Calculated properties

r2SCAN+rVV10 run on IrFe5 [C2/m, No. 12] finished: density of states within about 0.2 eV of the Fermi energy = 0.510 states/eV per atom, spin polarization P close to the Fermi level = -19.87 %, maximum local spin moment = 2.950 Bohr magnetons
WC run on Ni4Fe [Immm, No. 71], +3% (100) biaxial strain, out-of-plane dimension fixed finished: density of states within about 0.2 eV of the Fermi energy = 1.241 states/eV per atom, spin polarization P close to the Fermi level = -73.29 %, maximum local spin moment = 2.781 Bohr magnetons
DFT (PBEsol) run on Ag2Ti [Cmcm, No. 63], using the TiCu2 cell parameters finished: density of states within about 0.2 eV of the Fermi energy = 0.493 states/eV per atom, ρ0λ averaged over transport directions = 66.59 10⁻¹⁶ Ω m²
r2SCAN+D3(BJ) run on Sc3S4 [I4/mmm, No. 139], (100) plane strained biaxially by +1.6% finished: density of states within about 0.2 eV of the Fermi energy = 0.277 states/eV per atom, energy difference ΔE with respect to the unstrained lattice = 6.867 meV atom⁻¹, mean in-plane stress σ∥ (positive = tensile) = 3.390 GPa
WC run on ordered Hf0.2Zr0.8 [Immm, No. 71], (010) plane strained biaxially by +2% finished: density of states within about 0.2 eV of the Fermi energy = 0.961 states/eV per atom
GFN1-xTB (tight binding) run on Ge2Si3C3 [P3m1, No. 156], [11-20]–[1-100] shear strain: +4.5% finished: density of states within about 0.2 eV of the Fermi energy = 0.234 states/eV per atom, energy difference ΔE with respect to the unstrained lattice = 8.059 meV atom⁻¹, shear stress = 3.933 GPa
optB86b-vdW run on WTa2N3 [Amm2, No. 38] finished: density of states within about 0.2 eV of the Fermi energy = 0.354 states/eV per atom
LAK run on bcc Ta, [110]–[001] shear strain: +4.5% finished: density of states within about 0.2 eV of the Fermi energy = 1.302 states/eV per atom, average Fermi velocity = 5.668 10⁵ m/s, intraband plasma frequency ωp (isotropic average) = 8.082 eV, ρ0λ averaged over transport directions = 4.784 10⁻¹⁶ Ω m², shear stress = 3.765 GPa; vs experiment: unstrained Ta (Im-3m): plasma energy 6.2 eV